Computed values

At the optB88-vdW//rev-vdW-DF2 level, MoO2I2* → MoOI2* + O* on Mo(110) precovered with 23.2 B/nm² (surface cell area 1.12 nm²) (remark: the same calculation in rev-vdW-DF2 missed its lab check on clean surfaces' barriers; the path may rise further; only an estimate, as no saddle converged) shows an activation barrier from the adsorbed reactant of 0.20 eV and an energy of the transition state relative to the gas-phase reactant of -1.53 eV.
At the scalar-relativistic ωB97M-V level, an isolated pair of neutral Ar and I atoms (lowest electronic state found, classical scattering by the repulsive part of the potential, by centre-of-mass energy) (remark: not checked against measurements) shows a momentum-transfer cross section (at 100 eV) of 4.97 Å², a momentum-transfer cross section (at 300 eV) of 2.91 Å², a momentum-transfer cross section (at 1000 eV) of 1.44 Å² and a momentum-transfer cross section (at 3000 eV) of 0.694 Å².
According to transition-state theory on r²SCAN+rVV10 (no better than guessing on published processes), the initial uptake of tris(dimethylamino)silane with no inhibitor on bare Cu(111) versus amorphous SiO2 with 4.1 OH per nm² (precursor at 10 Pa) (remark: this method missed its lab check on sticking probabilities; first steps on ideal surfaces, not a film's selectivity; one patch of a glass that a learned potential made; the slab has a lower form; this approach missed its lab check on selectivity; uptake on Cu(111) may be too high) has a log10 of the uptake rate on Cu(111) over that on SiO2 (150 °C) of 1.7, a log10 of the uptake rate on Cu(111) over that on SiO2 (250 °C) of 2.8 and a log10 of the uptake rate on Cu(111) over that on SiO2 (350 °C) of 3.5.
At the B2GP-PLYP-D3(BJ)//ωB97X-D3(BJ) level, the gas-phase dissociative electron attachment e⁻ + GeH(OMe)2 → GeH(OMe) + OCH3⁻ (remark: not checked against measurements) shows a thermochemical threshold energy at 0 K of 0.70 eV.
At the HSE06 ΔSCF on r²SCAN+rVV10 geometries level, a surface O atom (bonded to Ga and In, and to C of the adsorbate; 2.6 Å below the adsorbate-free surface's top heavy atom) beside intact adsorbed CO on am-InGaZnO4 with a surface OH concentration of 6.9 per nm² (adsorbed at an areal density of 0.86/nm²) (remark: its lab check passed, but had no case like this; one small patch, and a learned potential made the glass; the surface is metastable, as it has a lower form; at best metastable, as a reacted form is lower; a bond of the surface opens) shows a core-level O 1s binding energy (from the vacuum level of the adsorbate-free surface, calibrated to one measured line) of 536.64 eV and a core-level O 1s binding-energy shift (relative to the substrate's own line) of 2.10 eV.
According to optB88-vdW//rev-vdW-DF2, CHCHCHC* on Si-terminated TiSi(210) (cell axes b < c < a) (remark: the same calculation in rev-vdW-DF2 missed its lab check) has a formation energy (against CH4(g) and H2(g)) of 3.99 eV.
At the RPBE//rev-vdW-DF2 level, the reaction SiH2F* → SiH2* + F* on Si/Ti-terminated Ti5Si3(0001) (remark: not checked against measurements; the program warned about an electronic state; its magnetic state may differ from rev-vdW-DF2's) shows a reaction energy (each species adsorbed separately) of -0.46 eV.
At the scalar-relativistic PBE0 level, an isolated pair of neutral Mn and Fe atoms (lowest electronic state found, relative to the separate atoms) (remark: not checked against measurements) shows an interaction energy (1.8 Å apart) of 1.893 eV, an interaction energy (2 Å apart) of 0.365 eV and an interaction energy (2.2 Å apart) of -0.409 eV.
At the r²SCAN+rVV10 level, the reaction [C4H9O3P]H* + MoO2Cl2 → [C4H9O3P]MoOCl2(OH)* at a full inhibitor layer of butylphosphonic acid (bound by BuPO3H2 → PC4H10O3* + ½ H2; 5.4 per nm²), less one molecule per cell, on clean tungsten (110) surface (1.48 nm² supercell) (remark: its electronic state is in doubt; the reference layer relaxed to a lower form) shows a Bader charge of the reacting H atom at the transition state of 0.63 e and a Bader charge of the reacting Mo atom at the transition state of 2.09 e.
At the DFT-r2SCAN level, a W_i center in ordered Hf0.5Zr0.5O2 (space group P-1, No. 2) (ordered alloy) (remark: this charge state isn't settled) shows a distance from the W atom to its nearest neighbour, O (charge +4) of 1.97 Å.
At the LDA on r²SCAN+rVV10 geometries level, Hf in place of Zr at the 180° domain wall on (010) in polar orthorhombic (Pca21) ZrO2 (with the tetragonal pattern reversed and the polar layers in register, which is locally Pbca, charge 0, defect at (0, 0, 0) of the non-polar parent's cell, one defect per 54 Å² of wall) (remark: not checked against measurements) shows a binding energy to the wall (positive if they attract) of 0.005 eV and a size of its energy difference between the two domains of 0.000 eV.
According to optB88-vdW//rev-vdW-DF2, CH2CHCH2O* + O* → CHCHCH2O* + OH* on Co(0001) (remark: not checked against measurements) has a reaction energy (each species adsorbed separately) of 0.40 eV.